Simulation summary

Crystal & Symmetry & Case & Functional & Result \\
\hline
Hf$_{2}$S$_{4}$SnTe$_{2}$ & P3m1 & -2.4% biaxial strain in (0001), no Poisson relaxation & LDA & density of states within about 0.2 eV of the Fermi energy 0.310 states/eV per atom \\
HfSe$_{6}$V$_{2}$ & C2/m & fixed HfPt$_{2}$Se$_{6}$ cell & rev-vdW-DF2 & density of states within about 0.2 eV of the Fermi energy 0.678 states/eV per atom; spin polarization ratio near the Fermi energy 81.43 %; largest atomic spin magnetic moment 1.285 μ_B \\